{"formula": "Rb2NpI2Br4", "sg": "I4/mmm", "xc": "r2SCAN+U", "net magnetic moment [μB per atom]": 0.00}
{"formula": "zirconium tin germanide (ZrSnGe)", "sg": "Cmcm", "xc": "r2SCAN meta-GGA", "permittivity at 633 nm (ε1)": 12, "permittivity at 633 nm (ε2)": 30}
{"formula": "scandium zirconium molybdenum oxide (Sc2ZrMoO8)", "sg": "Cmmm", "xc": "r2SCAN meta-GGA", "hole mass (along b) [m_e]": 1.8, "hole mass (along c) [m_e]": 2.2, "hole mass (along a) [m_e]": 2.5}
{"formula": "PbIn2NpCl8", "sg": "P2/m", "xc": "r2SCAN+U", "formation energy [eV per atom]": -1.51}
{"formula": "Sr2Zn3AlSn4", "sg": "P-4m2", "xc": "r2SCAN meta-GGA", "electrons per atom (filled shells, Zn 3d)": 10, "band centre from the Fermi level (filled shells, Zn 3d) [eV]": -7.97, "electrons per atom (filled shells, Al 3p)": 2.2, "band centre from the Fermi level (filled shells, Al 3p) [eV]": -4.30, "electrons per atom (filled shells, Sn 5s)": 1.6, "band centre from the Fermi level (filled shells, Sn 5s) [eV]": -7.76}
{"formula": "La-Co-Ir-Au compound La5CoIrAu2", "sg": "Cmc21", "xc": "r2SCAN meta-GGA", "plasma frequency [eV]": 1.93, "rms Fermi velocity [×10⁵ m/s]": 2.29, "resistivity times mean free path [×10⁻¹⁶ Ω m²]": 32.5, "lowest plasma frequency [eV]": 1.29, "highest plasma frequency [eV]": 2.44, "resistivity times mean free path along best axis [×10⁻¹⁶ Ω m²]": 20.7}
{"formula": "Ag5SbS4", "sg": "Cmc21", "xc": "r2SCAN shifted to the HSE06 gap", "refractive index at long wavelengths": 2.86, "electronic permittivity": 8.16, "refractive index at 589 nm": 3.26, "birefringence at long wavelengths": 0.065, "birefringence at 589 nm": 0.017, "onset of direct absorption at 1 per μm [eV]": 1.75}
{"formula": "cesium rubidium neptunium oxide (Cs2RbNpO5)", "sg": "Immm", "xc": "r2SCAN with spin–orbit coupling", "valence spin splitting [meV]": 0.00, "valence spin splitting coefficient α [eV Å]": 0.00, "conduction spin splitting [meV]": 0.00, "conduction spin splitting coefficient α [eV Å]": 0.00}
{"formula": "bismuth magnesium iridium oxide (Bi2MgIrO6)", "sg": "P21/c", "xc": "r2SCAN meta-GGA", "elastic constant (C11) [GPa]": 177, "elastic constant (C12) [GPa]": 82.7, "elastic constant (C13) [GPa]": 63.7, "elastic constant (C22) [GPa]": 164, "elastic constant (C23) [GPa]": 68.0, "elastic constant (C33) [GPa]": 187}
{"formula": "indium titanium telluride (InTi4Te8)", "sg": "R3m", "xc": "r2SCAN+rVV10", "calculated least direct gap [eV]": 0.22, "calculated band gap with spin-orbit coupling [eV]": 0.00}
{"formula": "Rb2TcCl5F", "sg": "I4mm", "xc": "r2SCAN+rVV10", "electrons per atom (filled shells, Rb 4p)": 6.0, "band centre from the valence band top (filled shells, Rb 4p) [eV]": -9.11, "electrons per atom (filled shells, Tc 4d)": 5.0, "band centre from the valence band top (filled shells, Tc 4d) [eV]": -2.90, "electrons per atom (filled shells, Cl 3p)": 5.5, "band centre from the valence band top (filled shells, Cl 3p) [eV]": -2.17}
{"formula": "chromium iridium oxide (CrIrO4)", "sg": "P2/c", "xc": "HSE06 hybrid DFT", "calculated gap of one spin [eV]": 3.54}